{"compound": "amorphous phase of In-Ga-Zn-O with 1:1:2 cation stoichiometry", "system": "O atom (neighbours Ga at 1.84 Å (which has 4 O), Zn at 2.01 Å (3 O), Zn at 2.10 Å (4 O), In at 2.21 Å (6 O); 3.74 Å from the defect) at an O vacancy (charge +2; the missing O was bonded to 3 In and 1 Zn; nearest metals In at 2.1 Å, In at 2.2 Å, Zn at 2.4 Å, In at 2.8 Å and Zn at 3.5 Å)", "method": "HSE06 on r2SCAN geometries", "remark": "such values missed their lab check; a learned potential made the glass; includes a lasting rearrangement of the glass; the sign means little, as η is near 1", "¹⁷O quadrupole coupling constant (C_Q) [MHz]": 3.27, "EFG asymmetry parameter η": 0.99}
{"compound": "amorphous InGaZnO4 (cooled at 3 K/ps)", "system": "O atom (bonded to 1 In and 2 Ga at 1.86 to 2.13 Å), defect-free, quenched sample 7", "method": "DFT-r2SCAN", "remark": "such values missed their lab check; a learned potential made the glass", "¹⁷O quadrupole coupling constant (C_Q) [MHz]": 5.92, "EFG asymmetry parameter η": 0.40}
{"compound": "fluorine incorporated in place of oxygen in the amorphous In2O3 network", "system": "O site, d(In–O) = 2.07, 2.08, 2.14 Å in the defect-free cell", "method": "HISS", "remark": "a learned potential made the glass; not checked against measurements; one site in one model", "O-vacancy filling reaction energy vs. ½F2 (q_empty = 0, q_filled = +1, EF at CBM, favorable below zero) [eV]": -5.25, "O-vacancy filling reaction energy vs. ½F2 (q_empty = +2, q_filled = +1, EF at CBM, favorable below zero) [eV]": -4.76}
{"compound": "α-quartz SiO2(10-10) with 7.6 vicinal silanols per nm²", "system": "reaction O-H* + HfCl4 → O-HfCl3* + HCl (first ligand exchange), cell cross-section 1.31 nm² parallel to the surface", "method": "transition-state theory on RPBE//r2SCAN+rVV10", "remark": "r2SCAN+rVV10 missed its lab check on barriers; a lower path may exist", "log10 of the gas-surface reaction rate in s⁻¹ per free site at a reactant gas pressure of 1 Torr and 100 °C": -11.4, "log10 of the gas-surface reaction rate in s⁻¹ per free site at a reactant gas pressure of 1 Torr and 200 °C": -8.7, "log10 of the gas-surface reaction rate in s⁻¹ per free site at a reactant gas pressure of 1 Torr and 300 °C": -6.9, "log10 of the gas-surface reaction rate in s⁻¹ per free site at a reactant gas pressure of 1 Torr and 400 °C": -5.6}
{"compound": "α-PdCl2(110)", "system": "reaction Pd* + NH3(g) → Pd(NH3)* at a top Pd atom (originally bonded to 4 Cl), simulation cell with a 1.55 nm² cross-section parallel to the surface", "method": "HSE06-D3(BJ)//r2SCAN+rVV10", "remark": "not checked against measurements", "reaction energy ΔE for taking up the ligand [eV]": -0.45}
{"compound": "bare (100)-oriented silicon surface with asymmetric dimers in a primitive (2×2) pattern", "system": "C atom (in C6H15O3Si; bonded to 2 H, O and C; one of 2 alike) of reacted Si(OEt)4 (split into C6H15O3Si (on Si) and C2H5O (on Si)), coverage = 0.85/nm2", "method": "r2SCAN+rVV10", "remark": "other products may be lower", "d_C-H [Å]": 1.09, "d_C-O [Å]": 1.44, "r(C-C) [Å]": 1.51, "perpendicular height above the outermost heavy atom of the adsorbate-free substrate [Å]": 5.0}
{"compound": "monoclinic ZrO2", "space_group": "P21/c", "system": "Te on O's site, on the O site with 4 Zr neighbours at a mean 2.21 Å, net spin 1 μB at charge +5 and 0 μB at charge +4, in a metastable form at charge +4", "method": "HSE06 + one-dimensional multiphonon theory", "remark": "it has rearranged away from the named sites; one charge is never the lowest (negative U); an unsure charge correction; the host also self-traps holes; the repulsion is overstated; depends on where the coupling is taken; such values missed their lab check badly, and real capture can be far faster", "direct multiphonon hole capture cross-section at 300 K, charge state +4 [cm²]": 1.2e-22, "direct multiphonon hole capture cross-section at 450 K, charge state +4 [cm²]": 2.1e-21, "hole capture coefficient Cp at 300 K by direct multiphonon capture, initial charge state +4 [cm³/s]": 7.6e-16, "local Arrhenius activation energy of the cross-section for capturing a hole at charge +4, near 300 K [eV]": 0.20}
{"compound": "an intermediate of the gas-phase ligand exchange Ni(CH2CHCH2)Cp + Al(CH3)3 → Ni(CH2CHCH2)(CH3) + Al(CH3)2Cp", "system": "singlet, with both the old and the new bonds", "method": "ωB97X-D3(BJ)", "Ni–C distance (bond broken in the reaction) [Å]": 2.21, "nickel-carbon bond order from Mayer analysis for the bond that the reaction breaks": 0.82, "Al–C distance (bond broken in the reaction) [Å]": 2.13, "aluminum-carbon bond order from Mayer analysis for the bond that the reaction breaks": 0.53, "r(Ni–C) for the bond made in the reaction [Å]": 2.03, "Mayer bond order (MBO) of the Ni–C bond created during the reaction": 0.68}